We ran r2SCAN+U on MnPbNaO4 (No. 74) and found that its principal component of the electric field gradient at the manganese site is 2.90 ×10²¹ V/m², its EFG asymmetry parameter η at the Mn site is 0.78, its magnitude of CQ(Mn) is 23.2 MHz and its highest pure quadrupole resonance frequency of manganese is 6.36 MHz.
When Ca3TlI8 (No. 166) is calculated with r2SCAN+rVV10, the ΔEf is -1.47 eV/atom.
When In5IrPr (No. 123) is calculated with r²SCAN (remark: 4f levels left out), the computed E_gap with SO coupling is 0.00 eV.
When ScLaP2 (No. 166) is calculated with r²SCAN, the B0 is 86 GPa.